Zr2AuIn (I4/mmm) by r2SCAN meta-GGA -> interband imaginary permittivity ε″ at 0.5 eV 75, interband imaginary permittivity ε″ at 0.75 eV 43, interband imaginary permittivity ε″ at 1 eV 30, interband imaginary permittivity ε″ at 1.25 eV 20, interband imaginary permittivity ε″ at 1.5 eV 14, interband imaginary permittivity ε″ at 2 eV 11
orthorhombic PdKBrF₂ (Cmcm) by r2SCAN meta-GGA -> interband imaginary permittivity ε″ at 3 eV 0.60, interband imaginary permittivity ε″ at 5 eV 1.7
monoclinic Bi₂In₂Au₃ (C2/m) by r²SCAN+rVV10 -> interband imaginary permittivity ε″ at 0.5 eV 139, interband imaginary permittivity ε″ at 0.75 eV 92, interband imaginary permittivity ε″ at 1 eV 65, interband imaginary permittivity ε″ at 1.25 eV 54, interband imaginary permittivity ε″ at 1.5 eV 35, interband imaginary permittivity ε″ at 2 eV 21
tetragonal Mn₂MoTa₃ (P4/mmm) by r2SCAN meta-GGA -> interband imaginary permittivity ε″ at 0.5 eV 18, interband imaginary permittivity ε″ at 0.75 eV 30, interband imaginary permittivity ε″ at 1 eV 29, interband imaginary permittivity ε″ at 1.25 eV 26, interband imaginary permittivity ε″ at 1.5 eV 29, interband imaginary permittivity ε″ at 2 eV 33
Mg2Pd2Ga (C2/c) by r2SCAN meta-GGA -> interband imaginary permittivity ε″ at 0.5 eV 80, interband imaginary permittivity ε″ at 0.75 eV 61, interband imaginary permittivity ε″ at 1 eV 47, interband imaginary permittivity ε″ at 1.25 eV 29, interband imaginary permittivity ε″ at 1.5 eV 20, interband imaginary permittivity ε″ at 2 eV 16
monoclinic MoW₂Ta₆ (C2/m) by r2SCAN meta-GGA -> interband imaginary permittivity ε″ at 3 eV 18, interband imaginary permittivity ε″ at 5 eV 18
orthorhombic Zn₅Sc₆ (Immm) by r2SCAN meta-GGA -> interband imaginary permittivity ε″ at 3 eV 11, interband imaginary permittivity ε″ at 5 eV 6.9
orthorhombic InCa₄GeN₂ (Amm2) by r2SCAN meta-GGA -> interband imaginary permittivity ε″ at 0.5 eV 34, interband imaginary permittivity ε″ at 0.75 eV 15, interband imaginary permittivity ε″ at 1 eV 9.8, interband imaginary permittivity ε″ at 1.25 eV 7.9, interband imaginary permittivity ε″ at 1.5 eV 7.1, interband imaginary permittivity ε″ at 2 eV 6.6